Computed values

crystal  case  method  remark  result
pristine W(110)  reaction MoO2(acac)2 → C10H13MoO6* + H* (by C-H scission; MoO2(acac)2 = bis(acetylacetonato)dioxomolybdenum) at a full inhibitor layer of aniline (bound by aniline → C6H6N* + ½ H2; 2.0 per nm²), less one molecule per cell,, cell footprint 1.48 nm², gas pressure set to 10 Pa  transition-state theory on optB88-vdW//r2SCAN+rVV10  not checked against measurements; with estimated vibrations  Arrhenius parameter Ea for the rate constant from the adsorbed state at 250 °C 0.30 eV; base-10 logarithm of the unimolecular rate constant from the adsorbed state in s⁻¹ at 250 °C 10.2; log10 of the back-reaction rate constant in s⁻¹ at 250 °C 4.3; log10 of the probability of reaction per gas-surface collision at 250 °C 0.0
amorphous Si3N4, surface groups: 4.3 NH2/nm² + 4.3 NH/nm²  reaction Ru(chd)(CO)3 → Ru(chd)(CO)2* + CO (Ru(chd)(CO)3 = tricarbonyl(1,3-cyclohexadiene)ruthenium) at a full inhibitor layer of acetic acid (bound by AcOH + NH2* → C2H3O2* + NH3; 4.3 per nm²), less one molecule per cell,, cell footprint 1.16 nm², gas pressure set to 10 Pa  transition-state theory on HSE06-D3(BJ)//r2SCAN+rVV10  not checked against measurements; an unconfirmed saddle; its edge-sharing tetrahedra may be unusually reactive; one patch of a glass that a learned potential made; the slab has a lower form; with estimated vibrations  Arrhenius parameter Ea for the rate constant from the adsorbed state at 250 °C 1.67 eV; base-10 logarithm of the unimolecular rate constant from the adsorbed state in s⁻¹ at 250 °C -2.3; log10 of the back-reaction rate constant in s⁻¹ at 250 °C 7.6; log10 of the probability of reaction per gas-surface collision at 250 °C -14.2
monoclinic ZrO2(-111), hydroxylated (4.5 bridging OH per nm²)  reaction O-H* + HfCl4 → O-HfCl3* + HCl at a full inhibitor layer of butanethiol (bound by BuSH + OH* → C4H9S* + H2O; 3.0 per nm²), less one molecule per cell,, cell footprint 1.33 nm², gas pressure set to 10 Pa  transition-state theory on HSE06-D3(BJ)//r2SCAN+rVV10  not checked against measurements; from a constrained structure, not a true saddle; the products lie above the transition state; with estimated vibrations  Arrhenius parameter Ea for the rate constant from the adsorbed state at 250 °C 0.75 eV; base-10 logarithm of the unimolecular rate constant from the adsorbed state in s⁻¹ at 250 °C 5.9; log10 of the probability of reaction per gas-surface collision at 250 °C 0.0
dried amorphous SiO2, with strained, exposed Si and 1.4 free OH per nm²  reaction PH2(tBu) → C4H10P* + H* (by P-H scission, with the H going to the surface's O, opening one of the surface's Si-O bonds; PH2(tBu) = (tert-butyl)phosphine), 1.45 nm² cell, gas at 10 Pa  transition-state theory on rev-vdW-DF2//r2SCAN+rVV10  this method missed its lab check on sticking probabilities; one patch of a glass that a learned potential made; the slab has a lower form  Arrhenius parameter Ea for the rate constant from the adsorbed state at 250 °C 0.86 eV; base-10 logarithm of the unimolecular rate constant from the adsorbed state in s⁻¹ at 250 °C 4.8; log10 of the back-reaction rate constant in s⁻¹ at 250 °C 4.0; log10(forward TOF / s⁻¹) at 250 °C, without the back reaction 1.7
pristine Cu(111)  reaction Hf(NMe2)4 → C8H23HfN4* + H* (by C-H scission; Hf(NMe2)4 = tetrakis(dimethylamido)hafnium) at a full inhibitor layer of hexanethiol (bound by HexSH → C6H13S* + ½ H2; 6.1 per nm²), less one molecule per cell,, cell footprint 1.48 nm², gas pressure set to 10 Pa  transition-state theory on r2SCAN+rVV10  not checked against measurements; a structure isn't fully relaxed; a surface atom is drawn up, over an unknown barrier; from a constrained structure, not a true saddle; includes a rearrangement of the surface; the inhibitors move aside, over an unknown barrier; with estimated vibrations  Arrhenius parameter Ea for the rate constant from the adsorbed state at 250 °C 3.55 eV; log10 of the frequency factor for reaction of the adsorbed molecule in s⁻¹ at 250 °C 9.9; base-10 logarithm of the unimolecular rate constant from the adsorbed state in s⁻¹ at 250 °C -24.3; log10 of the probability of reaction per gas-surface collision at 250 °C -39.0
amorphous HfO2 with 6.7 OH/nm²  reaction [C4H9S]* + Ru(tmm)(CO)3 → [C4H9S]Ru(tmm)(CO)2* + CO (Ru(tmm)(CO)3 = tricarbonyl(trimethylenemethane)ruthenium) at a full inhibitor layer of butanethiol (bound by BuSH + OH* → C4H9S* + H2O; 3.3 per nm²), cell footprint 1.19 nm², gas pressure set to 10 Pa  transition-state theory on HSE06-D3(BJ)//r2SCAN+rVV10  not checked against measurements; an unconfirmed saddle; one patch of a glass that a learned potential made; with estimated vibrations  Arrhenius parameter Ea for the rate constant from the adsorbed state at 250 °C 1.72 eV; base-10 logarithm of the unimolecular rate constant from the adsorbed state in s⁻¹ at 250 °C -2.8; log10 of the back-reaction rate constant in s⁻¹ at 250 °C 4.5; log10 of the probability of reaction per gas-surface collision at 250 °C -14.7
bare Ru(0001)  reaction RuCpEt(CO)2 → C9H9O2Ru* + H* (by C-H scission; RuCpEt(CO)2 = dicarbonyl(cyclopentadienyl)(ethyl)ruthenium) at a full inhibitor layer of acetylacetone (enol) (bound by Hacac → C5H7O2* + ½ H2; 2.5 per nm²), less one molecule per cell,, 1.57 nm² cell, gas at 10 Pa  transition-state theory on optB88-vdW//r2SCAN+rVV10  not checked against measurements; with estimated vibrations  Arrhenius parameter Ea for the rate constant from the adsorbed state at 250 °C 0.47 eV; base-10 logarithm of the unimolecular rate constant from the adsorbed state in s⁻¹ at 250 °C 6.5; log10 of the back-reaction rate constant in s⁻¹ at 250 °C 8.2; log10 of the probability of reaction per gas-surface collision at 250 °C -3.0
amorphous Al2O3 with 7.2 OH per nm²  reaction O-H* + B2H6 → O-B2H5* + H2, 1.11 nm² cell, gas at 10 Pa  transition-state theory on r2SCAN+rVV10  this method missed its lab check on sticking probabilities; a higher saddle may lie on the way; includes a surface proton's move; one patch of a glass that a learned potential made; other bonds change too; the slab has a lower form  Arrhenius parameter Ea for the rate constant from the adsorbed state at 250 °C 0.68 eV; log10 of the frequency factor for reaction of the adsorbed molecule in s⁻¹ at 250 °C 11.7; base-10 logarithm of the unimolecular rate constant from the adsorbed state in s⁻¹ at 250 °C 5.2
amorphous Ta2O5 with 4.7 OH/nm²  reaction O-H* + Hf(OtBu)4 → O-Hf(OtBu)3* + tBuOH (Hf(OtBu)4 = tetrakis(tert-butoxo)hafnium), cell footprint 1.27 nm², gas pressure set to 10 Pa  transition-state theory on ωB97M-V//r2SCAN+rVV10  r2SCAN+rVV10 missed its lab check on sticking probabilities; a higher saddle may lie on the way; a lower path may exist; crowded by its periodic images; one patch of a glass that a learned potential made; the slab has a lower form  Arrhenius parameter Ea for the rate constant from the adsorbed state at 250 °C 0.19 eV; base-10 logarithm of the unimolecular rate constant from the adsorbed state in s⁻¹ at 250 °C 10.0; log10 of the back-reaction rate constant in s⁻¹ at 250 °C 12.3; log10 of the probability of reaction per gas-surface collision at 250 °C 0.0
Cu2O(100) surface bearing 5.6 bridging OH groups per nm², representing the native oxide of copper  reaction Ru(EtCp)2 → C14H17Ru* + H* (by C-H scission; Ru(EtCp)2 = bis(ethylcyclopentadienyl)ruthenium) at a full inhibitor layer of butylphosphonic acid (bound by BuPO3H2 + OH* → PC4H10O3* + H2O; 5.6 per nm²), less one molecule per cell,, cell footprint 1.43 nm², gas pressure set to 10 Pa  transition-state theory on rev-vdW-DF2//r2SCAN+rVV10  not checked against measurements; a surface atom is drawn up, over an unknown barrier; from a constrained structure, not a true saddle; the reference layer relaxed to a lower form; with estimated vibrations  Arrhenius parameter Ea for the rate constant from the adsorbed state at 250 °C 3.41 eV; base-10 logarithm of the unimolecular rate constant from the adsorbed state in s⁻¹ at 250 °C -18.8; log10 of the probability of reaction per gas-surface collision at 250 °C -32.1
amorphous TiO2 with 4.1 OH/nm²  reaction O-H* + MoO2Cl2 → O-MoO2Cl* + HCl at a full inhibitor layer of trimethoxy(propyl)silane (bound by Si(nPr)(OMe)3 + H* → SiC5H13O2* + CH4O; 2.0 per nm²), cell footprint 1.46 nm², gas pressure set to 10 Pa  transition-state theory on r2SCAN+rVV10  not checked against measurements; from a constrained structure, not a true saddle; one patch of a glass that a learned potential made; the products lie above the transition state; with estimated vibrations  Arrhenius parameter Ea for the rate constant from the adsorbed state at 400 °C 0.68 eV; log10 of the frequency factor for reaction of the adsorbed molecule in s⁻¹ at 400 °C 13.2; base-10 logarithm of the unimolecular rate constant from the adsorbed state in s⁻¹ at 400 °C 8.1; log10 of the probability of reaction per gas-surface collision at 400 °C -0.4
bare Mo(110)  reaction Mo(CO)6 → Mo(CO)5* + CO* at a full inhibitor layer of 1,2,4-triazole (bound by triazole → C2H3N3*; 2.6 per nm²), 1.54 nm² cell, gas at 10 Pa  transition-state theory on optB88-vdW//r2SCAN+rVV10  not checked against measurements; from a constrained structure, not a true saddle; the inhibitors move aside, over an unknown barrier; the top may be a constrained point on the way into the layer; with estimated vibrations  Arrhenius parameter Ea for the rate constant from the adsorbed state at 250 °C 0.21 eV; base-10 logarithm of the unimolecular rate constant from the adsorbed state in s⁻¹ at 250 °C 8.8; log10 of the probability of reaction per gas-surface collision at 250 °C -2.9